Computed values

| Compound | Space group | Case | Theory | Four-phonon scattering fraction for heat-carrying phonons at 300 K (BTE, MLIP) [%] | Phonon MFP at 50% of cumulative κL at 300 K from the Boltzmann transport equation with an MLIP [nm] | BTE-calculated a-axis lattice thermal conductivity κL at T = 300 K using a machine learning potential (MLP) [W/(m K)] | κL along b at 300 K (BTE, MLIP) [W/(m K)] | Lattice thermal conductivity along [001] at 300 K obtained by solving the BTE with MLIP force constants [W/(m K)] |
|---|---|---|---|---|---|---|---|---|
| HgPbAs6P8 | Pnma, No. 62 | temperature: 300 | Boltzmann equation in PET-MAD, on a structure that the potential relaxed and DFT didn't | 7 | 13.9 | 0.38 | 1.98 | 0.33 |
| HgPbP14 | Pnma | temperature: 300 | Boltzmann equation in PET-MAD, on a structure that the potential relaxed and DFT didn't | 6 | 16.3 | 0.65 | 6.40 | 0.71 |